Bi2Ni4Sb2Ti3 [No. 121] by r2SCAN shifted to the HSE06 gap => calculated absorption onset energy minus bandgap 0.62 eV, direct absorption onset at α = 10 μm⁻¹ 1.47 eV, direct absorption coefficient at 589 nm 72 per μm, ideal PCE at 0.5 μm absorber thickness (direct transitions only) 13.5 %